Computed values

Formula; Symmetry; System; Theory; Remark; Change of the net moment by a vacancy [μB]
FeGa(AsO₄)₂; P3₂21; neutral V_O center; r2SCAN+U; -; 0.00
Y2IrO6; P21/c; neutral O vacancy; DFT (r2SCAN); -; 2.59
ScAl; Pm-3m; neutral Sc vacancy; DFT (PBEsol); -; -0.89
Si₉O₄N₆; Cm; neutral V_N center; DFT (r2SCAN); unsure; 0.00
Ba₄Bi₂Se; I4̄2d; neutral V_Se center; r2SCAN+rVV10; -; 0.00
Ba₂PdH₄; I4/mmm; neutral V_Ba center; r2SCAN+rVV10; -; 0.00
Gd2Si2O7; P21/c; neutral Si vacancy; DFT (r2SCAN); -; 0.00
Ba₂CuAgAs₂; Pmma; neutral V_Ag center; r2SCAN+rVV10; -; 0.00
Sr₃Zn₂As₂S₂; C2/c; neutral V_S center; r2SCAN+rVV10; -; 0.00
MgB₁₆N₁₆; P3m1; neutral V_N center; DFT (r2SCAN); -; 0.00
KB4CN3; P63/mmc; neutral N vacancy; DFT (r2SCAN); -; 1
MgIr₂Al; Fm3̄m; neutral V_Mg center; DFT (r2SCAN); -; 0.00
Ni₃₇MnO₃₈; R3̄; neutral V_Ni center; r2SCAN+U; -; 0.00
Fe2GeSi; P4/mmm; neutral Fe vacancy; DFT (r2SCAN); -; 0.02
Mn₅Sc₃Ti₄O₁₆; P2/m; neutral V_O center; DFT (r2SCAN); -; 0.00
W₃Ni₄Pt₂; C2/m; neutral V_Ni center; DFT (r2SCAN); -; 0.00
Zr3ON; R-3; neutral N vacancy; DFT (r2SCAN); -; 0.00
Mg2HfTiO6; R-3; neutral O vacancy; r2SCAN+U; -; 2
TlAgCd₂Se₄; I4̄; neutral V_Tl center; DFT (r2SCAN); -; 0.00
Ba₃FeN₃; P6₃/m; neutral V_N center; DFT (r2SCAN); -; 0.99
AgInS2; R-3m; neutral In vacancy; DFT (r2SCAN); -; 0.00
BaCuN; C2/c; neutral V_N center; DFT (r2SCAN); -; 0.00
Ag15Cd4O20; R3c; neutral O vacancy; DFT (r2SCAN); -; 0.00
ScZrN₂; R3̄m; neutral V_N center; DFT (r2SCAN); -; 0.00